Simulation summary

Task: estimate the r2SCAN with half a core hole result for an O atom (neighbours Ga at 1.86 Å (which has 4 O), Zn at 1.93 Å (4 O), In at 2.11 Å (5 O)) in non-crystalline InGaZnO4 (quenched structure 8, no defects, broadening of 1 eV, energy axis shifted so the ZnO peak matches experiment) (remark: such values missed their lab check; a learned potential made the glass).
Answer: O K-edge onset energy (σ = 0.25 Mb) 531.44 eV, O K-edge XAS centroid (528–548 eV) 539.15 eV, energy position of peak 1 of 3 in the O K-edge X-ray absorption near-edge structure 533.1 eV, O K-edge XAS peak position (peak 2 of 3) 536.3 eV and hν at O K-edge XAS peak 3 of 3 545.5 eV